DFT results

Crystal; Symmetry; Functional; Result
Sr3Fe2AmO8; P1; r²SCAN+U; volume per atom 13.8 Å3/atom
La2Pt3Sn; P63/mmc; DFT (r2SCAN); E_f -1.09 eV per atom